First-principles data

Within r²SCAN+rVV10, trigonal MnSeS (P-3m1, trigonal) (2:2 superlattice) is found to have an average volume per atom of 19.5 A^3/atom.